## LuNixMn1−xO3 (x = 0.5) [Pnma, #62], randomly substituted solid solution
r2SCAN+U results
average Ni–O nearest-neighbor distance: 2.04 Å
average Mn–O nearest-neighbor distance: 1.92 Å

## YGe1−xCox (x = 0.5) [Cmcm, #63], randomly substituted solid solution
DFT-r2SCAN results
⟨dNN(Ge–Ge)⟩: 2.59 Å
average Ge–Co nearest-neighbor distance: 2.53 Å
⟨dNN(Co–Co)⟩: 2.25 Å

## LaTixY1−xO3 (x = 0.25) [Pnma, #62], randomly substituted solid solution
r2SCAN+U results
average Ti–O nearest-neighbor distance: 2.10 Å
average Y–O nearest-neighbor distance: 2.25 Å

## SnxTi1−xSe2 (x = 0.485) [P-3m1, #164], randomly substituted solid solution
r2SCAN+rVV10 results
average Sn–Se nearest-neighbor distance: 2.70 Å
average Ti–Se nearest-neighbor distance: 2.58 Å

## LaxMg1−xCoGe (x = 0.75) [P4/nmm, #129], randomly substituted solid solution
DFT-r2SCAN results
average La–Co nearest-neighbor distance: 3.01 Å
average La–Ge nearest-neighbor distance: 3.20 Å
average Mg–Co nearest-neighbor distance: 2.74 Å
average Mg–Ge nearest-neighbor distance: 3.14 Å

## Cu2Cd0.75Mg0.25SiSe4 [Pmn21, #31], randomly substituted solid solution
DFT-r2SCAN results
average Cd–Se nearest-neighbor distance: 2.66 Å
average Mg–Se nearest-neighbor distance: 2.60 Å

## ZnS1−xOx (x = 0.033) [P63mc, #186], randomly substituted solid solution
DFT-r2SCAN results
average Zn–S nearest-neighbor distance: 2.33 Å
average Zn–O nearest-neighbor distance: 2.04 Å

## Hf(Mn1−xAlx)2 (x = 0.75) [P63/mmc, #194], randomly substituted solid solution
DFT-r2SCAN results
average Hf–Mn nearest-neighbor distance: 3.06 Å
average Hf–Al nearest-neighbor distance: 3.06 Å
⟨dNN(Mn–Mn)⟩: 2.52 Å
average Mn–Al nearest-neighbor distance: 2.60 Å
⟨dNN(Al–Al)⟩: 2.66 Å

## MgSe1−xSx (x = 0.111) [F-43m, #216], randomly substituted solid solution
r2SCAN+rVV10 results
average Mg–Se nearest-neighbor distance: 2.56 Å
average Mg–S nearest-neighbor distance: 2.47 Å

## Ti3Al0.25In0.75C [Pm-3m, #221], randomly substituted solid solution
DFT-r2SCAN results
average Ti–Al nearest-neighbor distance: 2.94 Å
average Ti–In nearest-neighbor distance: 3.00 Å

## ZnVAlO4 [I41/amd], random alloy
r2SCAN+U results
average V–O nearest-neighbor distance: 2.02 Å
average Al–O nearest-neighbor distance: 1.92 Å

## NbxCr1−xB2 (x = 0.25) [P6/mmm, #191], randomly substituted solid solution
DFT-r2SCAN results
average Nb–B nearest-neighbor distance: 2.38 Å
average Cr–B nearest-neighbor distance: 2.34 Å